Simulation summary

compound & symmetry & case & method & remark & result \\
\hline
diamond (C) & - & magnesium–vacancy pair, charge -1, spin 3/2, about C2h symmetry, nucleus: C with 4 C at 1.53 to 1.55 Å, 2.41 Å from the atom with the most spin, mean of 4 alike, the lower in isotropic coupling's size of 2 such & HSE06 & the ground state is unsure & isotropic ¹³C hyperfine coupling constant 6.58 MHz; ¹³C anisotropic hyperfine parameter b (A∥ = a + 2b) 1.22 MHz; spin density integrated over the atom's Voronoi cell 0.025 electrons; integrated s spin density inside the atomic PAW sphere 0.003 electrons; N_p↑ − N_p↓ in the atom's PAW sphere 0.017 electrons \\
4H-SiC & P63mc & O on C's site next to Sc on Si's site, 4H polytype, charge 0, spin 1/2, on the hexagonal site of C and the quasi-cubic site of Si, about C1 symmetry, nucleus: C with 4 Si at 1.86 to 1.89 Å, 1.86 Å from the atom with the most spin, the lower in isotropic coupling's size of 2 such & DD-PBE0 on HSE06 geometries & - & isotropic ¹³C hyperfine coupling constant 19.6 MHz; ¹³C anisotropic hyperfine parameter b (A∥ = a + 2b) 5.23 MHz; spin density integrated over the atom's Voronoi cell 0.058 electrons \\